Crystal & Case & Functional & Remark & Result \\
\hline
gaseous RuCl2(CO) & name: carbonyldichlororuthenium & binary-encounter-Bethe (BEB) theory on Hartree-Fock orbitals with an ωB97M-V threshold & not checked against measurements; Hartree-Fock's electronic state may differ from DFT's & total electron-impact ionization cross section at 10 eV 0.0217 Å²; total electron-impact ionization cross section at 12 eV 0.202 Å²; total electron-impact ionization cross section at 15 eV 1.55 Å²; total electron-impact ionization cross section at 20 eV 4.32 Å²; total electron-impact ionization cross section at 30 eV 8.42 Å²; total electron-impact ionization cross section at 50 eV 11.9 Å² \\
Si(100)(2×1) with two F atoms per dimer (one on each Si) & etch step (*Si)2CF2 + F2(g) → (*Si)CF3 + *SiF (F2 breaking the C-Si back bond; once the site has reacted with 1 F2; C in place of the reacting Si atom), 1.18 nm² cell & rev-vdW-DF2//r2SCAN+rVV10 & not checked against measurements & reaction energy (from the separated reactants to the product) -5.56 eV; reaction energy (from the separated reactants to the product, at the best site found) -6.06 eV \\
gaseous MoCpMe(CO) & name: carbonyl(cyclopentadienyl)(methyl)molybdenum & B2GP-PLYP-D3(BJ)//ωB97X-D3(BJ) & a ground state's spin is unsure & electronic energy of the singlet relative to the triplet -0.05 eV; electronic energy of the quintet relative to the triplet 0.43 eV \\
α-quartz silica & vacancy on the Si sublattice, net spin 1 μB at charge -3 and 0 μB at charge -4, in a metastable form at charge -4 & DD-r2SCAN & an unsure charge correction; such values missed their lab check & vertical emission energy if radiative (electron capture at charge -3) 1.45 eV; vertical photoionization energy (electron release from charge -4) 4.97 eV; vertical emission energy if radiative (hole capture at charge -4) 5.61 eV; vertical photoionization energy (hole release from charge -3) 9.14 eV \\